Computed values

optB88-vdW on rev-vdW-DF2 geometries predicts that an ordered monolayer of the carboxylic acid C7H5F9O2 (R-COOH → RCOO* + H*, R = 1H,1H,2H,2H-perfluorohexyl, H* on a surface anion) on clean monoclinic HfO<sub>2</sub>(001) (1.9 × 10¹⁴ molecules/cm², 1 per cell) (remark: this kind of calculation missed its lab check; such changes were mostly too negative; the surface may rebuild to a lower form; includes a rearrangement of the surface) has a WF shift vs. uncoated substrate (flat-band vacuum-level step) of -0.24 eV. r²SCAN+rVV10 gives a single Nb adatom at a B step (with a triangular microfacet) of Rh(111) (remark: this method missed its lab check on barriers; the adatom is metastable, as it's lower once it enters or rearranges the surface; the slab's magnetism may be an artefact) a terrace migration energy for hopping, upper terrace of 0.400 eV, an activation energy for adatom hopping along the foot of the step of 0.424 eV, an energy barrier for an adatom at the upper step edge to hop down to the lower terrace of 0.645 eV, an Ehrlich–Schwoebel barrier for hopping (step-descent saddle energy minus terrace saddle energy) of 0.911 eV, an activation energy for step descent via the exchange mechanism, starting at the upper edge of 0.023 eV and an ES barrier for descent by exchange, E<sub>saddle</sub>(step) − E<sub>saddle</sub>(terrace) of 0.289 eV. r²SCAN+rVV10 predicts that the reaction H2O → OH* + H* (dissociative adsorption) on anatase TiO<sub>2</sub>(101) without adsorbates (calculated in a cell of 1.16 square nanometers) (remark: charges from the smooth valence density) has a Bader partial charge q of the Ti reaction center in the transition state of 2.34 e and a Bader partial charge q of the H reaction center in the transition state of 0.65 e. r²SCAN+rVV10 with HSE06 band edges gives a substitutional carbon impurity at the sulfur site (C<sub>S</sub>) in Ge<sub>4</sub>SeS<sub>3</sub> (P-1) (ordered alloy, 2i site, 3 Ge neighbors at 2.43 Å on average, most favorable growth conditions for the defect, Δμ_C = 0 eV, Δμ_S = -0.6 eV relative to the elements) (remark: not checked against measurements) a formation energy with the Fermi level at midgap of 2.64 eV. r²SCAN on HSE06 geometries gives a substitutional silicon impurity at the hafnium site next to a substitutional strontium impurity at the hafnium site (Si<sub>Hf</sub>–Sr<sub>Hf</sub>) in HZO (Pc) (polar orthorhombic phase, Hf and Zr in alternate (001) planes, charge -1, spin 1/2, about C1 symmetry, nucleus: Si with 4 O at 1.66 to 1.68 Å, part of the defect, 3.02 Å from the atom with the most spin) (remark: this charge is never the stable one) a Voronoi spin population of the atom of -0.002 electrons. r²SCAN on HSE06 geometries predicts that S on C's site next to a vacancy of Si in 4H-SiC (P63mc) (4H polytype, charge -1, spin 1/2, on the hexagonal site of C and the quasi-cubic site of Si, about C1 symmetry, nucleus: Si with 4 C at 1.85 to 1.89 Å, 1.85 Å from the atom with the most spin) (remark: the isotropic part lacks core polarization) has a ²⁹Si isotropic hyperfine coupling constant of 31.5 MHz and a ²⁹Si dipolar hyperfine coupling T (A∥ = a<sub>iso</sub> + 2T) of 1.40 MHz. ωB97X-D3(BJ) gives gaseous W(CO)4(NMe3) (name: tetracarbonyl(trimethylamine)tungsten) a shortest center-to-ligand W-C distance of 1.933 angstrom, a longest W(center)–C(ligand) distance of 2.040 angstrom, a W-N internuclear distance of 2.301 angstrom, a smallest C–W–C bond angle of 86 °, a maximum C-W-C angle of 170 ° and a minimum bond angle θ(C–W–N) of 95 °. HSE06 (relaxed in HSE06) gives Cl interstitial in amorphous In-Ga-Zn-O (In:Ga:Zn = 1:1:2) (Fermi energy at E<sub>C</sub>, chemical potential set by ½Cl<sub>2</sub>) (remark: a learned potential made the glass; not checked against measurements) a formation energy spread (1σ) over sites at charge -1 of 0.38 eV. r²SCAN+rVV10 predicts that a single Ga atom adsorbed on the bare Ta-terminated θ-TaN(0001) surface (remark: this method missed its lab check on metal adatoms; the program warned about an electronic state; the slab's magnetism may be an artefact) has an adsorption energy relative to the free atom (negative = bound) of -3.850 eV. PBE0-D3(BJ) on r²SCAN+rVV10 geometries gives one N2 molecule in non-crystalline CaMgSi<sub>2</sub>O<sub>6</sub> (at one cell's bottleneck, in a ring of 1 Ca, 1 Mg, 4 Si and 6 O atoms, centred 1.71 Å from the nearest atom of the undisturbed glass, closest contact N to Ca 2.47 Å) (remark: not checked against measurements; a learned potential made the glass; bonds of the glass change) a permeation energy barrier ΔE<sub>perm</sub> (top of the easiest pathway through the glass, with the free gas as zero) of 2.02 eV and a migration barrier from the lowest-energy site to the highest saddle point on the most favorable path through the glass of 1.42 eV. RPBE//r²SCAN+rVV10 predicts that the reaction Ge2H6(g) → Ge2H5* + H* (dissociative adsorption) at facing atoms of two dimer rows (bare Si and bare Si) on clean Si(001)-2×1 (2.36 nm² cell) (remark: not checked against measurements) has a binding energy of the reactant to the surface (negative if bound) of 0.15 eV. r²SCAN with HSE06 band edges predicts that phosphorus in an interstitial position (P<sub>i</sub>) in InAl<sub>3</sub>As<sub>4</sub> (P-43m) (atomically ordered alloy, growth limit most favourable to defect formation, phosphorus chemical potential of -0.24 eV measured from the element) (remark: a lower state may be missing; not checked against measurements) has a defect formation energy at the valence band maximum (q = +2) of 2.75 eV, a defect formation energy at the valence band maximum (q = +1) of 2.06 eV, a defect formation energy at the valence band maximum (q = 0) of 3.31 eV, a defect formation energy at the valence band maximum (q = -1) of 4.49 eV and a formation energy with the Fermi level at midgap of 3.13 eV. r2SCAN predicts that the 12 O atoms (those within 4 Å of the defect) at an O vacancy (charge +2; the missing O was bonded to 1 In and 3 Zn; nearest metals Zn at 2.3 Å, Zn at 2.3 Å, Zn at 2.5 Å, In at 2.5 Å and Zn at 3.1 Å) in a-InZnO (In:Zn = 1:3) (remark: not checked against measurements; a learned potential made the glass; includes a lasting rearrangement of the glass; without the cell's charged background, about 0.2 eV higher per unit of positive charge) has an average initial-state O 1s core-level binding energy shift relative to the same atoms in the defect-free structure of 0.14 eV. harmonic transition-state theory on RPBE//rev-vdW-DF2 gives bond scission in Al(CH<sub>3</sub>)<sub>3</sub>* to give Al(CH<sub>3</sub>)<sub>2</sub>* and CH<sub>3</sub>* on Al-terminated Al<sub>3</sub>Ti(110) with a pre-existing F adlayer of 15.0 atoms per nm² (1.4 nm² of surface per periodic cell) (remark: the layer has a lower arrangement that the search missed; the saddle has no imaginary mode on a rigid slab; the surface itself rearranges; may include a further rebuilding of the surface; any barrier to entering the layer is left out; the saddle is mainly another motion than the bond's breaking) a decadic logarithm of the reactive sticking coefficient at 300 °C in the absence of blocking by the layer of -12.2. DD-PBE0 predicts that interstitial H in amorphous In-Si oxide (In:Si = 5:1) (mean over samples) (remark: a learned potential made the glass; not checked against measurements; some of its traps are shallow in r2SCAN, and may ionise in a larger cell) has a CTL (+1/-1) depth from the CBM, most stable site at each charge of -0.19 eV. r²SCAN ΔSCF on r²SCAN+rVV10 geometries gives a Hf atom (bonded to 4 N, and to O of the surface) of intact adsorbed Hf(NMe2)4 on amorphous Si2N2O with 1.7 NH2, 3.4 OH and 3.4 NH per nm² (coverage 0.85 per nm²) (remark: its lab check passed, but had no case like this; one small patch, and a learned potential made the glass; the surface is metastable, as it has a lower form; its calibration, in a metal, may not carry over; less sure for a transition metal in a compound) a Hf 4f7/2 binding energy (referenced to the vacuum level of the adsorbate-free surface, calibrated to one measured line) of 20.27 eV. PBE0-D3(BJ)/SMD//B3LYP-D4 predicts that the reaction Ge(GeH<sub>3</sub>)(OH)F-GeH<sub>3</sub> + H2O (Ge-Ge cleavage, aqueous, Ge cluster model) (microsolvated by 3 additional waters, in pure water, direct adduct-free channel, not the lowest channel located) (remark: this method missed its lab check; ωB97M-V's barriers for Ge and SiGe are far above those from measured etch rates) has an effective activation Gibbs energy at 25 °C (maximum rise above the lowest preceding minimum, reactants included) of 140.0 kJ mol⁻¹. r2SCAN gives the recoil ejection of SiCl(OH) from the surface of α-quartz SiO<sub>2</sub>(0001) originally carrying 9.7 geminal silanols per square nanometre, with Cl in place of OH at 0.7 per square nanometre (SiCl(OH) recoiling as a unit along the outward normal, bound to the surface by 2 Si–O bonds, its Si initially 1.60 Å below the uppermost atom, 1.44 nm² supercell at 0 K) an avg. Bader charge (bonded O neighbors, pre-kick) of -1.62 e. rev-vdW-DF2 gives PF adsorbed on the (100) facet of NiAl with Al as the terminating layer (remark: this method missed its lab check; some starts fell apart, so it may be short-lived) a formation energy w.r.t. HF(g) + PH<sub>3</sub>(g) + H<sub>2</sub>(g) of -2.27 eV. r2SCAN gives an O atom (bonded to 2 In, 1 Ga and 1 Zn; 3.35 Å from the defect) at interstitial H (charge +1; as a hydroxyl; nearest metals In at 2.6 Å, In at 2.6 Å, Ga at 2.6 Å, Ga at 2.7 Å and In at 3.0 Å) in amorphous In-Ga-Zn oxide (In:Ga:Zn = 3:2:1) (remark: such values missed their lab check; a learned potential made the glass) an electric quadrupole coupling constant C_Q of the O-17 nucleus of 3.24 MHz and an asymmetry parameter η of the electric field gradient tensor of 0.67. PBEsol on HSE06 geometries gives Tc on Zr's site in monoclinic ZrO2 (P21/c) (charge +2, spin 1/2, about C1 symmetry, nucleus: O with 1 Tc at 1.99 Å and 3 Zr at 2.24 to 2.44 Å, 1.99 Å from the atom with the most spin) a Fermi contact hyperfine coupling a<sub>iso</sub> of ¹⁷O of -1.36 MHz, a ¹⁷O anisotropic hfi parameter (A∥ − a)/2 of -9.78 MHz, an electric quadrupole interaction constant eQV_zz/h of O-17 of -4.59 MHz and a Voronoi spin population of the atom of 0.056 electrons. r2SCAN gives an O atom (bonded to 2 Ga and 1 Zn; 3.00 Å from the defect) at an O vacancy (charge 0; the missing O was bonded to 3 Ga; nearest metals Ga at 1.4 Å, Ga at 1.6 Å, Ga at 2.0 Å, Zn at 3.4 Å and Ga at 3.5 Å) in a-GaZnO (Ga:Zn = 2:1) (remark: not checked against measurements; a learned potential made the glass; with the core hole its sign may differ) an initial-state O 1s core-level binding energy shift relative to the O average in the defect-free film of 0.12 eV and an O 1s BE shift (initial state only, same atom, defective minus pristine) of 0.10 eV. HSE06 on r²SCAN geometries predicts that an O atom (bonded to 3 In; 3.65 Å from the defect) at an O vacancy (charge +2; the missing O was bonded to 4 In; nearest metals In at 2.3 Å, In at 2.5 Å, In at 2.5 Å, In at 2.7 Å and In at 3.7 Å) in amorphous In2O3 (remark: such values missed their lab check; a learned potential made the glass) has an electric quadrupole coupling constant C_Q of the O-17 nucleus of 5.24 MHz. r²SCAN+rVV10 gives the band of the antisymmetric W-O stretch of O bonded to Mo and three W (one mode per cell) at the reacting site after the step MoO2Cl* → MoO2* + Cl* (earlier: MoO2Cl2 dissociates at its bond to Cl) on W(110) (clean) (cell covering 1.1 square nanometres) (remark: other bonds also changed, which the equation doesn't show; the product may have lower forms) an average length of the bonds undergoing the stretching vibration of 2.162 angstrom and a Cartesian interatomic force constant along the bond of 5.3 eV/Å². RPBE at r²SCAN's lattice gives a substitutional indium impurity at the gallium site next to a substitutional silicon impurity at the gallium site (In<sub>Ga</sub>–Si<sub>Ga</sub>) in monoclinic gallium oxide (charge +1, at a 6-fold site of Ga and a 4-fold site of Ga, C1 symmetry, local vibrational mode: the 3rd highest of 4, mainly a stretch of O-Si) (remark: its lab check passed, but had no case like this) a harmonic vibrational frequency of 849 cm^-1. harmonic transition-state theory on RPBE//rev-vdW-DF2 gives the surface dissociation step CH<sub>2</sub>N(CH<sub>2</sub>)CH<sub>2</sub>CH<sub>2</sub>N* + * → CH<sub>2</sub>N(CH)CH<sub>2</sub>CH<sub>2</sub>N* + H* on Co/Si-terminated CoSi<sub>2</sub>(110) a 200 °C forward rate constant, log10(k/s⁻¹) of 7.0, a 300 °C forward rate constant, log10(k/s⁻¹) of 8.2, a 400 °C forward rate constant, log10(k/s⁻¹) of 9.0 and a log10 of the backward rate constant in site⁻¹ s⁻¹ at 300 °C and unit coverages of 8.8. r²SCAN+rVV10 predicts that the etch step (*N)3SiF + H(g) → (*N)2SiF• + *NH (H• breaking the Si-N back bond, from the N side) on a-Si<sub>3</sub>N<sub>4</sub> slab carrying 4.3 F and 4.3 NH per nm² of surface (initial Si coordination: F at 1.58, N at 1.73, N at 1.77, N at 1.80 Å, bond broken: 1.73 Å, lateral cell area 1.16 nm²) (remark: its edge-sharing tetrahedra may be unusually reactive; one patch of a glass that a learned potential made; one site of one small amorphous model; other bonds change too; the surface is metastable, as it has a lower form) has an outward dipole moment of the cell with the products adsorbed, relative to the unreacted surface of 0.09 e Å. DD-r²SCAN gives Fe on Ga's site next to interstitial H in wurtzite GaN (P63mc) (in its lowest form at each charge) (remark: not checked against measurements) a minimum principal component of the elastic dipole tensor for q = 0 (positive = expansive) of 7.9 eV, a P<sub>2</sub> (q = 0), elastic dipole tensor eigenvalue with P<sub>1</sub> ≤ P<sub>2</sub> ≤ P<sub>3</sub> (positive for expansion) of 8.5 eV and a largest eigenvalue of the defect force-dipole tensor at charge 0 (positive when the defect expands the lattice) of 13.3 eV. ωB97X-D3(BJ) predicts that the reactant complex of the gas-phase abstraction Ru(CH2CHCHCH2)(PhEt) + Br → Ru(cyclo[C(CHCH3)CHCHCHCHCH])(CH2CHCHCH2) + HBr (doublet; PhEt: ethylbenzene) has a r(C–H) of the scissile bond of 1.10 angstrom, a Mayer bond order of the C–H bond broken in the reaction of 0.93, a d(Br–H) for the bond formed by the reaction of 3.03 angstrom and a Mayer bond order (MBO) of the Br–H bond created during the reaction of 0.00. r²SCAN+rVV10 gives a single adatom of Co on Ta(110) with one quarter of its top-layer sites taken by Pb (remark: functionals disagree on its spin; the added element's arrangement is assumed) a shortest adatom–Ta bond length at the saddle point of the hop with the lowest activation energy of 2.36 angstrom, a h<sub>TS</sub> of the easiest hop (zero at the clean surface's outermost atom) of 1.43 angstrom, a Bader charge in the transition state (TS) of the easiest hop of -0.15 e and an adatom spin moment magnitude (Hirshfeld) at the lowest-barrier hopping saddle point of 2.03 μB. rev-vdW-DF2 gives cyclo[CH<sub>2</sub>CH<sub>2</sub>CHCHCH<sub>2</sub>CHCHCH]* → cyclo[CH<sub>2</sub>CH<sub>2</sub>CHCHCHCHCHCH]* + H* on the Al/Cu-terminated η2-CuAl(001) surface (axes b < c < a) (remark: this method missed its lab check) an activation energy from the adsorbed reactant of 0.89 eV. r²SCAN+rVV10 predicts that the reaction Ge2H6(g) + H* → GeH3* + GeH4(g) (exchange with a surface group; the molecule's Ge atom gives one of its own H atoms to the leaving group, and takes the surface's) at a surface Sn atom next to Ge on H-terminated Ge(001)-(2×1) (cell cross-section 2.56 nm² parallel to the surface) (remark: not checked against measurements) has an E<sub>ads</sub> of the unreacted molecule (negative = bound) of -0.35 eV and an energy of reaction from isolated reactants to isolated products, at the best site identified of -0.38 eV.